| Crystal | Case | Method | Se 4p component of the MO hosting the attached electron after geometry relaxation of the anion [%] | F 2p component of the MO hosting the attached electron after geometry relaxation of the anion [%] | RMS radius of the excess-electron orbital in the relaxed anion [Å] |
|---|---|---|---|---|---|
| gaseous SeHF | name: fluorohydridoselenium | ωB97M-V//ωB97X-D3(BJ) | 72 | 23 | 1.8 |